DFT results

We ran r2SCAN + T-matrix and Boltzmann transport on B substituting for Zn in sphalerite zinc(II) selenide (charge state +1, free-carrier scattering neglected) (remark: this method missed its lab check on dopants that give free carriers; the defect's scattering is probably a little low) and found that its threshold defect concentration (lowering the lattice thermal conductivity at 300 K by 10%) is 3.4e+19 cm⁻³ and its threshold defect concentration (lowering the lattice thermal conductivity at 300 K by 50%) is 6.5e+20 cm⁻³.
We ran ωB97M-V/SMD//B3LYP-D4 with no outer waters on the aqueous conversion of [La(NH3)(H2O)7]³⁺ (square antiprismatic, singlet) to [La(NH3)(H2O)8]³⁺ (tricapped trigonal prismatic, singlet) (balanced by liquid water) (remark: not checked against measurements) and found that its standard Gibbs energy change at 25 °C is 3.4 kJ/mol.
When dissociative ionization of gaseous ReF₄ into ReF₃ + F⁺ + 2 e⁻ by electron impact is calculated with r2SCAN-D4//ωB97X-D3(BJ) (remark: not checked against measurements), the thermochemical threshold energy at 0 K is 22.40 eV.
When initially bare Si(100), with buckled dimers (p(2×2)), after adsorbing 1.7 HF per nm² (1.18 nm² cell) is calculated with r2SCAN+rVV10, the mean Bader charge (added H bonded to 1 Si) is -0.65 e and the mean H-Si bond length (added H bonded to 1 Si) is 1.491 Å.
When a Zn atom (bonded to 4 O at 1.89 to 2.02 Å) in non-crystalline InGaZnO₄ formed by cooling at 3 kelvin per picosecond (defect-free, quenched sample 1) is calculated with DFT-r2SCAN (remark: such values missed their lab check; a learned potential made the glass), the quadrupole coupling C_Q of ⁶⁷Zn is -12.1 MHz and the field-gradient asymmetry η is 0.81.
When CH₂CCCHCHC* → CHCCCHCHC* + H* on Ir(211) is calculated with RPBE//rev-vdW-DF2 (remark: not checked against measurements), the reaction energy (each species adsorbed separately) is -0.36 eV.
We ran LDA on r2SCAN+rVV10 geometries on a (110) slab in vacuum with 12 cation layers cleaved from bulk rock-salt GaN (space group Fm-3m) (bare) (remark: not checked against measurements; it may have no barrier to the lower form; only metastable) and found that its surface energy (mean of both faces) is 1.46 J/m2, its energy relative to the bulk wurtzite (P63mc) phase is 1063.8 meV per cation and its magnitude of the difference between its faces' vacuum levels is 0.00 eV.
When the aqueous cleavage of the Si-N bond of Si(NH2)2-NH in the ring Si(NH2)2NH(SiH2NH)2 (a cluster model of silicon nitride) by HF2⁻ (3 further explicit waters, etchant at 1 mol/L, associative path) is calculated with ωB97M-V/SMD//B3LYP-D4 (remark: this method missed its lab check; ωB97M-V's Si-N barriers are far below those from measured etch rates), the Gibbs energy barrier at 25 °C (largest rise from the reactants or any minimum reached first) is 47.1 kJ/mol, the log10 of the Eyring rate per bond in s⁻¹ (25 °C, 1 mol/L of etchant) is 4.5 and the log10 of the second-order Eyring rate constant per bond in L mol⁻¹ s⁻¹ (25 °C, dilute limit) is 4.5.